bare W(110) surface, reaction Hf(OiPr)4 → C12H27HfO4* + H* (by C-H scission; Hf(OiPr)4 = tetraisopropoxohafnium) at a full inhibitor layer of acetic acid (bound by AcOH → C2H3O2* + ½ H2; 7.4 per nm²), less one molecule per cell,, 1.48 nm² cell by r²SCAN+rVV10 → q_Bader of the reacting W atom at the transition state 0.36 e, q_Bader of the reacting C atom at the transition state -0.28 e, q_Bader of the reacting H atom at the transition state -0.24 e